DFT results

Task: estimate the PBE+D3 result for B1 calcium sulfide (-1.5% equibiaxial strain in (001)).
Answer: directional harmonic mean hole mass ⟨1/mh*⟩⁻¹ 0.485 m_e, strain energy per atom 4.963 meV per atom and ⟨σ∥⟩ (tension positive) -2.405 GPa

Q: What does DFT (r2SCAN) give for InSc2AlN4 in P-4m2, no. 115 (+1.5% (001) biaxial strain, out-of-plane dimension fixed) (remark: doubtful)?
A: The directional harmonic mean hole mass ⟨1/mh*⟩⁻¹ is 8.773 m_e.

Task: estimate the PBE+D3(BJ) result for AgAlTe2 in I-42d.
Answer: directional harmonic mean hole mass ⟨1/mh*⟩⁻¹ 0.289 m_e

Task: estimate the DFT (LDA) result for TiSiC2 in P63mc, no. 186.
Answer: directional harmonic mean hole mass ⟨1/mh*⟩⁻¹ 0.616 m_e

Task: estimate the DFT-PBE result for Hf2ZrTiO8 in Cm, no. 8.
Answer: directional harmonic mean hole mass ⟨1/mh*⟩⁻¹ 2.970 m_e

Q: What does RPBE give for lithium hexafluorozirconate in P-31m, no. 162 (remark: doubtful)?
A: The directional harmonic mean hole mass ⟨1/mh*⟩⁻¹ is 2.283 m_e.

Q: What does DFT (LDA) give for ordered Ga0.2Al0.8As in Imm2, no. 44?
A: The directional harmonic mean hole mass ⟨1/mh*⟩⁻¹ is 0.206 m_e, the VRH shear modulus G is 41.66 GPa, the Hill-averaged Young's modulus is 105.5 GPa, the Poisson's ratio (Hill) is 0.266 and the Vickers hardness predicted by an empirical model is 6.290 GPa.

Q: What does SCAN give for titanium orthosilicate in P2, no. 3 (uniaxial strain ε = -2.4% along [010]) (remark: doubtful)?
A: The directional harmonic mean hole mass ⟨1/mh*⟩⁻¹ is 2.153 m_e.

Task: estimate the DFT-PBEsol result for Ag2TaNbO6 in R-3, no. 148.
Answer: directional harmonic mean hole mass ⟨1/mh*⟩⁻¹ 1.708 m_e

Q: What does DFT-PBE give for In2Al5BN8 in P3m1, no. 156?
A: The directional harmonic mean hole mass ⟨1/mh*⟩⁻¹ is 0.746 m_e.

Q: What does TASK give for ordered W0.25Mo0.75Te2 in Pmm2, no. 25 (+0.8% equibiaxial strain in (010))?
A: The directional harmonic mean hole mass ⟨1/mh*⟩⁻¹ is 1.198 m_e.

Q: What does DFT (r2SCAN) give for a freestanding sheet of cadmium iodide (biaxial in-plane strain ε = -2%) (remark: doubtful)?
A: The directional harmonic mean hole mass ⟨1/mh*⟩⁻¹ is 0.716 m_e.

Task: estimate the DFT-PBEsol result for ScGa2AlO6 in R3, no. 146 (uniaxial strain ε = +2.4% along [0001]).
Answer: directional harmonic mean hole mass ⟨1/mh*⟩⁻¹ 2.090 m_e, strain energy per atom 4.383 meV per atom and axial stress under uniaxial loading (tensile positive) 6.235 GPa

Task: estimate the PBE+D3(BJ) result for WMo3S8 in Imm2.
Answer: directional harmonic mean hole mass ⟨1/mh*⟩⁻¹ 0.699 m_e

Q: What does mBJ give for CdSnO2 in P21/m, no. 11?
A: The directional harmonic mean hole mass ⟨1/mh*⟩⁻¹ is 1.015 m_e.

Q: What does AM05 give for ScBi3O6 in P-3m1?
A: The directional harmonic mean hole mass ⟨1/mh*⟩⁻¹ is 1.629 m_e.

Task: estimate the DFT-PBEsol result for ordered Cd0.75Zn0.25Se in Cm, no. 8 (+2% (010) biaxial strain, out-of-plane dimension fixed).
Answer: directional harmonic mean hole mass ⟨1/mh*⟩⁻¹ 0.148 m_e and ⟨σ∥⟩ (tension positive) 2.276 GPa

Task: estimate the DFT (r2SCAN) result for Na2AgInF6 in Fm-3m, no. 225 (remark: doubtful).
Answer: directional harmonic mean hole mass ⟨1/mh*⟩⁻¹ 2.070 m_e

Q: What does DFT-PBEsol give for orthorhombic barium orthosilicate (remark: doubtful)?
A: The directional harmonic mean hole mass ⟨1/mh*⟩⁻¹ is 2.796 m_e.

Task: estimate the GFN1-xTB (tight binding) result for a sheet of WMoS2Se2 (+1.5% biaxial strain in its plane).
Answer: directional harmonic mean hole mass ⟨1/mh*⟩⁻¹ 1.394 m_e, strain energy per atom 4.845 meV per atom and average in-plane stress (tensile positive) 1.621 N/m

Task: estimate the DFT (LDA) result for ordered InP0.75As0.25 in I-42m, no. 121.
Answer: directional harmonic mean hole mass ⟨1/mh*⟩⁻¹ 0.075 m_e, VRH shear modulus G 32.56 GPa, Hill-averaged Young's modulus 84.23 GPa, C11 96.53 GPa and C12 53.80 GPa

Q: What does PBE+D3 give for a freestanding sheet of Bi3SbTe6 (biaxial in-plane strain ε = +3%)?
A: The directional harmonic mean hole mass ⟨1/mh*⟩⁻¹ is 0.499 m_e.

Q: What does DFT-PBEsol give for Hg2ZnTe3 in C2 (+1% uniaxial strain along [100]) (remark: doubtful)?
A: The directional harmonic mean hole mass ⟨1/mh*⟩⁻¹ is 0.485 m_e.

Q: What does DFT (r2SCAN) give for pyrochlore Y2Ge2O7 in Fd-3m (+2.4% uniaxial strain along [111])?
A: The directional harmonic mean hole mass ⟨1/mh*⟩⁻¹ is 1.630 m_e, the strain energy per atom is 5.440 meV per atom and the axial stress under uniaxial loading (tensile positive) is 6.707 GPa.